Calculated properties

crystal, symmetry, system, functional, remark, result
CsNaH2O2, Pm, -, DFT-PBEsol, doubtful, direction-averaged hole mass m_h (harmonic mean) 1.686 m_0
Tl4SnS4, P-43m, -, DFT (LDA), -, direction-averaged hole mass m_h (harmonic mean) 0.356 m_0; modulus of rigidity (Hill average) 6.73 GPa; E_VRH 19.10 GPa; single-crystal elastic constant C11 53.81 GPa; single-crystal elastic constant C12 32.61 GPa
HfSnO4, P-4m2, at 3 GPa, DFT-PBE, -, direction-averaged hole mass m_h (harmonic mean) 1.761 m_0
Pb2HfZrO6, P4/mmm, pressure: 2 GPa, DFT-PBEsol, doubtful, direction-averaged hole mass m_h (harmonic mean) 0.455 m_0